formula	space group	theory	intraband plasma frequency [eV]	root-mean-square Fermi velocity [×10⁵ m/s]	electrical resistivity times electron MFP [×10⁻¹⁶ Ω m²]	lowest plasma frequency ωp [eV]	largest principal value of ωp [eV]	ρλ along the most favorable axis [×10⁻¹⁶ Ω m²]
YIr5Si2	Immm	r²SCAN	4.54	4.19	10.8	3.82	4.91	9.22